Simulation summary

compound; symmetry; case; theory; remark; result
an N vacancy in a stack of amorphous Al2O3 between TaN(001) electrodes with 4.8 more O per nm²; -; 4.4 Å inside the electrode from interface 1, at a site bonded to 6 Ta, 8.0×10¹³ per cm²; r2SCAN meta-GGA; "one site in one model; not checked against measurements"; formation energy at the electrode's Fermi level (against N2 molecules) 0.08 eV
near-interface regular oxygen atom, a-HfO₂ on a-InGa₃Zn₂O₈; -; 1.0 Å into the amorphous HfO2 from interface 1, total charge +1, reaction: O-H → H on another O, sought towards the channel's middle; r²SCAN + harmonic transition-state theory; "one path at one site in one model; only H's modes are counted; no tunnelling; not checked against measurements"; "kinetic isotope effect on the reverse rate, hydrogen over deuterium (at 125 °C) 3.9; kinetic isotope effect on the reverse rate, hydrogen over deuterium (at 400 °C) 2.4"
CH3N(CH2)NH2 adsorbed on Cu(111); -; -; RPBE//rev-vdW-DF2; the same calculation in rev-vdW-DF2 missed its lab check; formation energy (against CH4(g), NH3(g) and H2(g)) 4.97 eV
amorphous InGaZnO4 (cooled at 270 K/ps); -; Zn atom (bonded to 6 O at 2.03 to 2.37 Å), defect-free, quenched sample 4; r²SCAN with semicore states; "such values missed their lab check; a learned potential made the glass"; quadrupole coupling C_Q of ⁶⁷Zn 11.5 MHz
ZrO₂ (Pca2₁) doped with Ce at 3.12% of the cation sublattice; -; stress-free, one quasi-random Zr31CeO64 cell, single domain, axis 1 the long one and 3 along the polarization as counted from fluorite; DFT-LDA; not checked against measurements; "elastic constant C11 397 GPa; elastic constant C22 391 GPa; elastic constant C33 370 GPa; elastic constant C23 134 GPa; elastic constant C13 130 GPa; elastic constant C12 166 GPa"
buckled-dimer Si₀.₅Ge₀.₅(100)p(2×2) surface without adsorbates; -; "surface Si atom (bonded to 3 Ge, and to O of the adsorbate; 0.5 Å below the adsorbate-free surface's top heavy atom) beside intact adsorbed hexafluoroacetylacetone (enol), coverage 0.82 per nm²"; r²SCAN ΔSCF on r²SCAN+rVV10 geometries; "its lab check passed, but had no case like this; one random arrangement of the alloy"; "core-level Si 2p3/2 binding energy (from the vacuum level of the adsorbate-free surface, calibrated to one measured line) 105.01 eV; core-level Si 2p3/2 binding-energy shift (relative to the substrate's own line) 0.80 eV; initial-state part of the Si 2p3/2 shift (relative to the substrate's own line) 0.53 eV; final-state (screening) part of the Si 2p3/2 shift (relative to the substrate's own line) 0.27 eV"
C₂H₂* + O* → CHC* + OH* on Rh(211); -; -; harmonic transition-state theory on optB88-vdW//rev-vdW-DF2; the same calculation in rev-vdW-DF2 missed its lab check on barriers; "log10 of the forward rate constant in s⁻¹ (200 °C, per site at unit coverages) 0.6; log10 of the forward rate constant in s⁻¹ (300 °C, per site at unit coverages) 2.9; log10 of the forward rate constant in s⁻¹ (400 °C, per site at unit coverages) 4.4; log10 of the backward rate constant in s⁻¹ (300 °C, per site at unit coverages) -1.9"
PH₂(ads) → PH(ads) + H(ads) on NiAl(110) with mixed Al/Ni termination; -; -; r²SCAN+rVV10//rev-vdW-DF2; the same calculation in rev-vdW-DF2 missed its lab check; activation barrier from the adsorbed reactant 0.29 eV
tungsten disilicide (WSi₂); I4/mmm; Ta diffusing by the vacancy mechanism, on W's site, paired with a vacancy of W; r2SCAN meta-GGA; a structure wasn't relaxed in its final electronic state; "Bader charge of Ta (in the lowest state) 0.82 e; magnetic moment of Ta (in the lowest state) 0.0 μB; relaxation volume (in the lowest state) 0.0 Å³; shortest Ta-Si distance (in the lowest state) 2.61 Å; shortest Ta-W distance (in the lowest state) 3.21 Å"
gas-phase reaction Si(OMe)3(OEt) → Si(OMe)2(OEt) + OMe; -; -; a collision-limit estimate on ωB97M(2)//PBE0-D3(BJ); not checked against measurements; "log10 of an upper bound on the high-pressure rate constant in s⁻¹ (200 °C) -37.8; log10 of an upper bound on the high-pressure rate constant in s⁻¹ (300 °C) -27.8; log10 of an upper bound on the high-pressure rate constant in s⁻¹ (400 °C) -20.7"
La3Sn4; Cmcm; r2SCAN structure, axes a < b < c; r²SCAN+SOC + Boltzmann transport with a constant mean free path; not checked against measurements; "transverse orbital magnetoresistance Δρ/ρ (averaged over three axes, with field times mean free path at 100 T nm) 2.8 %; transverse orbital magnetoresistance Δρ/ρ (averaged over three axes, with field times mean free path at 1000 T nm) 63 %; longitudinal orbital magnetoresistance Δρ/ρ (averaged over three axes, with field times mean free path at 100 T nm) 0.67 %; longitudinal orbital magnetoresistance Δρ/ρ (averaged over three axes, with field times mean free path at 1000 T nm) 7.8 %"
bare Si(001)-2×1; -; band of the scissor of SiH2 bonded to two Ge (one mode per cell) at the reacting site after the step SiH2(g) → SiH2* (at the two atoms of one dimer (bare Ge and bare Ge)), 2.4 nm² cell; DFT (PBEsol); "not checked against measurements; the product may have lower forms"; infrared intensity (per cell, field normal to the surface) 56 km/mol
amorphous In-Zn oxide (In:Zn = 5:1); -; O atom (bonded to 3 In and 1 Zn at 2.07 to 2.28 Å), defect-free, quenched sample 2; r²SCAN with semicore states; "such values missed their lab check; a learned potential made the glass"; quadrupole coupling C_Q of ¹⁷O 3.41 MHz
gas-phase reaction As(SiH3)3 → As(SiH3)2 + SiH3; -; -; CCSD(T)//PBE0-D3(BJ); -; bond dissociation enthalpy at 298 K 283.0 kJ/mol
amorphous Al2O3 with 7.2 OH per nm²; -; "MoO2Cl2 adsorbed on a full inhibitor layer of pyrrole (bound by pyrrole + OH* → C4H4N* + H2O; 2.7 per nm²), less one molecule per cell,, 1.11 nm² cell"; optB88-vdW//r²SCAN+rVV10; "not checked against measurements; one patch of a glass that a learned potential made; the slab has a lower form"; molecular adsorption energy (negative if bound) -1.23 eV
rutile tin dioxide; -; Sn-site Sb, charge +1, no free-carrier scattering, 1e20 defects/cm³; HSE06 (partly with r²SCAN force constants) + T-matrix and Boltzmann transport; "the same calculation in r2SCAN missed its lab check on dopants that give free carriers; the defect's scattering is probably a little low"; "mean phonon-defect scattering rate (1.5 THz) 0.060 ns⁻¹; mean phonon-defect scattering rate (2 THz) 0.22 ns⁻¹; mean phonon-defect scattering rate (3 THz) 2.7 ns⁻¹; mean phonon-defect scattering rate (4 THz) 8.1 ns⁻¹; mean phonon-defect scattering rate (6 THz) 21 ns⁻¹; mean phonon-defect scattering rate (8 THz) 50 ns⁻¹"